orthorhombic MgGeN2 | PBEsol (remark: without LO-TO splitting) | maximum zone-center phonon frequency (no LO-TO splitting): 772 cm⁻¹
Sn3PbSi2 (space group No. 44), ε_biax = +3.6% in the (100) plane | HSE06 | calculated VBM–CBM gap: 0.0 eV
CdHg5S2Se4 (space group No. 1), ε_biax = -1% in the (001) plane | r2SCAN+D3(BJ) | energy difference ΔE with respect to the unstrained lattice: 1.255 meV per atom | ⟨σ∥⟩ (tension positive): -0.720 GPa
Bi2H2ClI3 (space group No. 156) | r2SCAN+D3(BJ) | electron effective mass m*: 0.38 m₀